DFT results

1. SiO₂ glass, one NH3 molecule, single-cell bottleneck in a ring containing 10 silicon and 10 oxygen atoms, center-to-nearest-atom distance 2.48 Å in the pristine glass, closest approach 2.11 Å between H and O: transition-state theory on r²SCAN+rVV10 (remark: not checked against measurements; a learned potential made the glass; may hold only below about 10^3 Pa; a lower path may be missing; uncertain by an order of magnitude or more; a real film may be far more permeable) log10 of that cell's dilute-gas permeability in mol/(m s Pa) at 25 °C -17.7